HCOOH on Cl-precovered Mo(110) (8.9 Cl/nm²), 1.12 nm² surface supercell by optB88-vdW//rev-vdW-DF2 (remark: the same calculation in rev-vdW-DF2 missed its lab check on clean surfaces; it binds differently on the clean surface) => weakening of adsorption relative to the clean surface (positive if weaker) 1.41 eV